Simulation summary

MS-B86bl predicts that the point defect Hf_Zr^0 in trigonal ordered Hf0.75Zr0.25P (P3m1) (periodic cell with 32 atoms) has a density of states within about 0.4 eV of the Fermi level of 0.264 states/eV per atom.

MS1 predicts that the point defect Zr_Hf in C14 Laves phase HfMn2 (sublattice concentration 1/12) has a density of states within about 0.4 eV of the Fermi level of 1.015 states/eV per atom, a spin polarisation near the Fermi level of -32.50 %, a net spin moment of the cell of 59.49 μB and a largest spin moment on one atom of 3.175 μB.

DFT-LDA predicts that TaNiP (Pnma) has a density of states within about 0.4 eV of the Fermi level of 0.347 states/eV per atom.

OFR2 predicts that monoclinic TiSi (C2/c) has a density of states within about 0.4 eV of the Fermi level of 0.459 states/eV per atom.

DFT (PBEsol) predicts that the point defect Ag_Rh in monoclinic YRhPt (C2/m) (sublattice concentration 1/12) has a density of states within about 0.4 eV of the Fermi level of 0.743 states/eV per atom.

HSE06 hybrid DFT gives the point defect Bi_Sn in trigonal SnGeSe3 (P-31m) (sublattice concentration 1/6) (remark: doubtful: the cells may differ in a second way, such as a distortion that only some of them made, so their differences needn't come from the stated change) a density of states within about 0.4 eV of the Fermi level of 0.194 states/eV per atom.

HSE12 predicts that the point defect Sc_Ca in monoclinic Ca4AlSn3 (C2/c) (sublattice concentration 1/16) has a density of states within about 0.4 eV of the Fermi level of 0.199 states/eV per atom.

DFT (PBEsol) gives the point defect Bi_Cu in orthorhombic Sr2CuO3 (Immm) (sublattice concentration 1/5) (remark: doubtful: the average over energy may be far from the value at the Fermi level itself, and can even change the other way) a density of states within about 0.4 eV of the Fermi level of 0.154 states/eV per atom.